Task: estimate the HSE06 on r²SCAN+rVV10 geometries result for vacancy-compensated Ca-doped Pca2₁ HfO2, Ca on 3.12% of cation sites and vacancies on 1.56% of O sites (Hf31CaO63 SQS (one configuration), (111) film strained biaxially by -1%, collective polarization reversal, o-t-o path) (remark: not checked against measurements).
Answer: switching barrier 62.0 meV per formula unit